DFT results

Fm-3m PbSe(100) on R-3m LaCuO2(01-12)
functional: r2SCAN+rVV10 with HSE06 band edges
valence band offset Ev(film) − Ev(substrate): 1.28 eV
conduction band offset Ec(film) − Ec(substrate): -2.23 eV

orthorhombic CaB₂O₄ (101) covered by orthorhombic GeS (100)
functional: r2SCAN+rVV10 with HSE06 band edges
valence band offset Ev(film) − Ev(substrate): 3.57 eV
conduction band offset Ec(film) − Ec(substrate): -1.96 eV

Fm-3m GeTe(100) on Fm-3m CaS(100)
functional: r2SCAN+rVV10 with HSE06 band edges
valence band offset Ev(film) − Ev(substrate): 2.35 eV
conduction band offset Ec(film) − Ec(substrate): -0.767 eV

tetragonal ZrO₂ (001) covered by orthorhombic Si₂N₂O (110)
functional: r2SCAN+rVV10 with HSE06 band edges
valence band offset Ev(film) − Ev(substrate): 1.67 eV
conduction band offset Ec(film) − Ec(substrate): 2.63 eV

orthorhombic CrSBr (001) covered by cubic Sc₂O₃ (110)
functional: r2SCAN+rVV10 with HSE06 band edges
valence band offset Ev(film) − Ev(substrate): 0.293 eV
conduction band offset Ec(film) − Ec(substrate): 4.25 eV

rhombohedral NaNO₃ (101̄4) covered by orthorhombic Ge₂ON₂ (110), lattice match 2
functional: r2SCAN+rVV10 with HSE06 band edges
valence band offset Ev(film) − Ev(substrate): 1.09 eV
conduction band offset Ec(film) − Ec(substrate): 0.416 eV

monoclinic TaON (111̄) covered by cubic SnTe (100)
functional: r2SCAN+rVV10 with HSE06 band edges
valence band offset Ev(film) − Ev(substrate): 2.69 eV
conduction band offset Ec(film) − Ec(substrate): -0.137 eV

R-3m CuGaO2(01-12) on P-4m2 InGaAs2(001) [zincblende (100)]
functional: r2SCAN+rVV10 with HSE06 band edges
valence band offset Ev(film) − Ev(substrate): -1.48 eV
conduction band offset Ec(film) − Ec(substrate): 0.403 eV

R-3m YOF(0001) on Fm-3m PbSe(111)
functional: r2SCAN+rVV10 with HSE06 band edges
valence band offset Ev(film) − Ev(substrate): -3.59 eV
conduction band offset Ec(film) − Ec(substrate): 2.76 eV

R3m MoS2(0001) on F-43m GaN(111)A
functional: r2SCAN+rVV10 with HSE06 band edges
valence band offset Ev(film) − Ev(substrate): 2.02 eV
conduction band offset Ec(film) − Ec(substrate): 0.423 eV

cubic KCl (100) covered by cubic SnF₃ (100)
functional: r2SCAN+rVV10 with HSE06 band edges
valence band offset Ev(film) − Ev(substrate): 0.259 eV
conduction band offset Ec(film) − Ec(substrate): -2.36 eV

tetragonal Cu₂CdSiTe₄ (103) covered by cubic ZnTe (110), lattice match 3
functional: r2SCAN+rVV10 with HSE06 band edges
valence band offset Ev(film) − Ev(substrate): -0.451 eV
conduction band offset Ec(film) − Ec(substrate): 0.443 eV

orthorhombic InS (100) covered by tetragonal Ba₃SiO₅ (112)
functional: r2SCAN+rVV10 with HSE06 band edges
valence band offset Ev(film) − Ev(substrate): 1.32 eV
conduction band offset Ec(film) − Ec(substrate): 4.37 eV

Pmc21 AlGaN2(110) [wurtzite (10-10)] on Fdd2 Sr3As4(010)
functional: r2SCAN+rVV10 with HSE06 band edges
valence band offset Ev(film) − Ev(substrate): -1.62 eV
conduction band offset Ec(film) − Ec(substrate): 1.64 eV

monoclinic HfS₃ (001) covered by triclinic HfZrO₄ (001) [baddeleyite (001)]
functional: r2SCAN+rVV10 with HSE06 band edges
valence band offset Ev(film) − Ev(substrate): -1.16 eV
conduction band offset Ec(film) − Ec(substrate): 2.27 eV

cubic Si (100) covered by rhombohedral MoS₂ (0001)
functional: r2SCAN+rVV10 with HSE06 band edges
valence band offset Ev(film) − Ev(substrate): -0.221 eV
conduction band offset Ec(film) − Ec(substrate): 0.0744 eV

cubic CaF₂ (111) covered by cubic AlP (111)A, lattice match 2
functional: r2SCAN+rVV10 with HSE06 band edges
valence band offset Ev(film) − Ev(substrate): 5.88 eV
conduction band offset Ec(film) − Ec(substrate): -1.34 eV

cubic NdPdBi (100) covered by cubic PbS (100)
functional: r2SCAN+rVV10 with HSE06 band edges
remark: 4f levels left out
valence band offset Ev(film) − Ev(substrate): -0.991 eV
conduction band offset Ec(film) − Ec(substrate): -0.761 eV

monoclinic GdTaO₄ (001) covered by tetragonal SeO₂ (100)
functional: r2SCAN+rVV10 with HSE06 band edges
remark: 4f levels left out
valence band offset Ev(film) − Ev(substrate): -0.378 eV
conduction band offset Ec(film) − Ec(substrate): -0.963 eV

cubic Ge (100) covered by tetragonal ZnAl₂Se₄ (001), lattice match 2
functional: r2SCAN+rVV10 with HSE06 band edges
valence band offset Ev(film) − Ev(substrate): -1.40 eV
conduction band offset Ec(film) − Ec(substrate): 1.15 eV

trigonal Tm₂O₂S (0001) covered by trigonal SrMg₂As₂ (0001)
functional: r2SCAN+rVV10 with HSE06 band edges
remark: 4f levels left out
valence band offset Ev(film) − Ev(substrate): 2.35 eV
conduction band offset Ec(film) − Ec(substrate): 0.0774 eV

orthorhombic BaCu₄S₃ (011) covered by orthorhombic InS (010)
functional: r2SCAN+rVV10 with HSE06 band edges
valence band offset Ev(film) − Ev(substrate): -0.932 eV
conduction band offset Ec(film) − Ec(substrate): 0.0894 eV

Pnma La2TiO5(001) on Fd-3m Si(110)
functional: r2SCAN+rVV10 with HSE06 band edges
valence band offset Ev(film) − Ev(substrate): -3.36 eV
conduction band offset Ec(film) − Ec(substrate): 0.619 eV

R-3m KErS2(10-11) on Pnma YF3(111), fit 2
functional: r2SCAN+rVV10 with HSE06 band edges
remark: 4f levels left out
valence band offset Ev(film) − Ev(substrate): 5.05 eV
conduction band offset Ec(film) − Ec(substrate): -2.06 eV

orthorhombic CaZrO₃ (100) covered by cubic GaN (110)
functional: r2SCAN+rVV10 with HSE06 band edges
valence band offset Ev(film) − Ev(substrate): 1.67 eV
conduction band offset Ec(film) − Ec(substrate): -0.956 eV

tetragonal Tb₂O₂Te (101) covered by orthorhombic GeS (100)
functional: r2SCAN+rVV10 with HSE06 band edges
remark: 4f levels left out
valence band offset Ev(film) − Ev(substrate): -0.563 eV
conduction band offset Ec(film) − Ec(substrate): -0.639 eV

tetragonal Cu₂ZnSnS₄ (001) covered by cubic Cu₃VS₄ (100)
functional: r2SCAN+rVV10 with HSE06 band edges
valence band offset Ev(film) − Ev(substrate): -0.715 eV
conduction band offset Ec(film) − Ec(substrate): -0.0429 eV

cubic Rb₂TeCl₆ (100) covered by hexagonal CdSe (112̄0), lattice match 2
functional: r2SCAN+rVV10 with HSE06 band edges
valence band offset Ev(film) − Ev(substrate): 1.02 eV
conduction band offset Ec(film) − Ec(substrate): -0.602 eV

orthorhombic BaTiO₃ (100) covered by hexagonal WSe₂ (0001)
functional: r2SCAN+rVV10 with HSE06 band edges
valence band offset Ev(film) − Ev(substrate): 1.97 eV
conduction band offset Ec(film) − Ec(substrate): -0.132 eV

cubic InP (111)B covered by tetragonal BaSe₃ (100)
functional: r2SCAN+rVV10 with HSE06 band edges
valence band offset Ev(film) − Ev(substrate): -0.0986 eV
conduction band offset Ec(film) − Ec(substrate): 0.377 eV

TiO₂ (100) [P4₂/mnm] covered by monoclinic TiS₃ (001)
functional: r2SCAN+rVV10 with HSE06 band edges
valence band offset Ev(film) − Ev(substrate): 2.42 eV
conduction band offset Ec(film) − Ec(substrate): 0.131 eV

cubic MgSc₂S₄ (110) covered by cubic MgS (100)
functional: r2SCAN+rVV10 with HSE06 band edges
valence band offset Ev(film) − Ev(substrate): 0.0236 eV
conduction band offset Ec(film) − Ec(substrate): 1.25 eV